Calculated properties

Crystal & Space group & Method & Minimum Ni–N interatomic distance [angstrom] & Minimum Sc–N interatomic distance [angstrom] \\
\hline
N₂NiSc₂ & I4/mmm & r2SCAN & 1.87 & 2.16 \\